crystal & space group & functional & result \\
\hline
PdIn & P213 & r²SCAN & mean Bader charge (Pd) -0.58 e; mean Bader charge (In) 0.58 e \\
Ba₇Pt₃ & P6₃mc & r²SCAN & mean Bader charge (Ba) 0.82 e; mean Bader charge (Pt) -1.90 e \\
AlBi₂IS₄ & C2/m & r²SCAN+rVV10 & mean Bader charge (Bi) 1.33 e; mean Bader charge (Al) 2.33 e; mean Bader charge (S) -1.12 e; mean Bader charge (I) -0.53 e \\
Nb4C3 & R3m & r²SCAN & mean Bader charge (Nb) 1.37 e; mean Bader charge (C) -1.83 e \\
ordered RuI₁.₅Br₁.₅ & Pm & r²SCAN+rVV10 & mean Bader charge (Ru) 0.64 e; mean Bader charge (I) -0.12 e; mean Bader charge (Br) -0.31 e \\
Au₂LaSn & Fm-3m & r²SCAN & mean Bader charge (La) 1.63 e; mean Bader charge (Au) -0.91 e; mean Bader charge (Sn) 0.18 e \\
CuSi64 & R-3m & r²SCAN & mean Bader charge (Cu) -0.05 e; mean Bader charge (Si) 0.00 e \\
F₁₀Sb₂Sr & Cc & r²SCAN+rVV10 & mean Bader charge (Sr) 1.77 e; mean Bader charge (Sb) 2.84 e; mean Bader charge (F) -0.74 e \\
KPRaS₄ & Pnma & r²SCAN+rVV10 & mean Bader charge (K) 0.86 e; mean Bader charge (Ra) 1.55 e; mean Bader charge (P) 1.57 e; mean Bader charge (S) -0.99 e \\
GeSe₃Sr₂ & C2/c & r²SCAN+rVV10 & mean Bader charge (Sr) 1.49 e; mean Bader charge (Ge) 0.75 e; mean Bader charge (Se) -1.24 e \\
antiperovskite Mn₃NZn & Pm-3m & r²SCAN & mean Bader charge (Mn) 0.71 e; mean Bader charge (Zn) -0.46 e; mean Bader charge (N) -1.68 e \\
Cd₂CsRbSb₂ & P-3m1 & r²SCAN+rVV10 & mean Bader charge (Cs) 0.72 e; mean Bader charge (Rb) 0.75 e; mean Bader charge (Cd) 0.17 e; mean Bader charge (Sb) -0.90 e \\
CaAu11In & C2/m & r²SCAN & mean Bader charge (Ca) 1.54 e; mean Bader charge (Au) -0.22 e; mean Bader charge (In) 0.92 e \\
MnF₃·3H₂O & P2₁/c & r²SCAN+U+rVV10 & mean Bader charge (Mn) 2.03 e; mean Bader charge (O) -1.27 e; mean Bader charge (H) 0.66 e; mean Bader charge (F) -0.73 e \\
CoGaLa & C2/m & r²SCAN & mean Bader charge (La) 1.22 e; mean Bader charge (Co) -0.70 e; mean Bader charge (Ga) -0.52 e \\
CoH₆Li₃ & C2/m & r²SCAN & mean Bader charge (Li) 0.89 e; mean Bader charge (Co) 0.40 e; mean Bader charge (H) -0.51 e \\
wollastonite-2M (CaO₃Si) & - & r²SCAN & mean Bader charge (Ca) 1.63 e; mean Bader charge (Si) 3.32 e; mean Bader charge (O) -1.65 e \\
ScTiAl6 & P4/mmm & r²SCAN & mean Bader charge (Sc) 1.24 e; mean Bader charge (Ti) 0.90 e; mean Bader charge (Al) -0.36 e \\
NaLiBe2F6 & C2/c & r²SCAN & mean Bader charge (Na) 0.90 e; mean Bader charge (Li) 0.92 e; mean Bader charge (Be) 1.79 e; mean Bader charge (F) -0.90 e \\
BaCsF₆Hg & Imma & r²SCAN & mean Bader charge (Cs) 0.94 e; mean Bader charge (Ba) 1.73 e; mean Bader charge (Hg) 1.59 e; mean Bader charge (F) -0.71 e \\
Br₆LiTlZr & P-31c & r²SCAN+rVV10 & mean Bader charge (Li) 0.91 e; mean Bader charge (Tl) 0.73 e; mean Bader charge (Zr) 2.28 e; mean Bader charge (Br) -0.65 e \\
NaPoTl & P4/nmm & r²SCAN+rVV10 & mean Bader charge (Na) 0.81 e; mean Bader charge (Tl) 0.29 e; mean Bader charge (Po) -1.10 e \\
Mn₂O₅Pb₂ & Pnma & r²SCAN+U & mean Bader charge (Pb) 1.34 e; mean Bader charge (Mn) 1.79 e; mean Bader charge (O) -1.25 e \\
CeK₂Li₂S₄ & C2/m & r²SCAN & mean Bader charge (K) 0.83 e; mean Bader charge (Li) 0.87 e; mean Bader charge (Ce) 1.96 e; mean Bader charge (S) -1.34 e \\
Nb4Ru5Zn & P4/mmm & r²SCAN & mean Bader charge (Nb) 1.20 e; mean Bader charge (Ru) -1.01 e; mean Bader charge (Zn) 0.23 e \\
Au₃MgZn₄ & Immm & r²SCAN & mean Bader charge (Mg) 1.63 e; mean Bader charge (Au) -1.02 e; mean Bader charge (Zn) 0.36 e \\
Mg₂PtZn₆ & P-3m1 & r²SCAN & mean Bader charge (Mg) 1.59 e; mean Bader charge (Pt) -2.14 e; mean Bader charge (Zn) -0.17 e \\
EuCl2 & Pnma & r²SCAN+rVV10 & mean Bader charge (Eu) 1.60 e; mean Bader charge (Cl) -0.80 e \\
Br₅K₂ORe & I4mm & r²SCAN+rVV10 & mean Bader charge (K) 0.87 e; mean Bader charge (Re) 1.83 e; mean Bader charge (O) -0.77 e; mean Bader charge (Br) -0.56 e \\
NiPt & Cmmm & r²SCAN & mean Bader charge (Ni) 0.26 e; mean Bader charge (Pt) -0.26 e \\
BIr₆Mg₂ & Fm-3m & r²SCAN & mean Bader charge (Mg) 1.66 e; mean Bader charge (Ir) -0.60 e; mean Bader charge (B) 0.26 e \\
CrSb2S6 & C2/m & r²SCAN+rVV10 & mean Bader charge (Cr) 1.41 e; mean Bader charge (Sb) 1.57 e; mean Bader charge (S) -0.76 e \\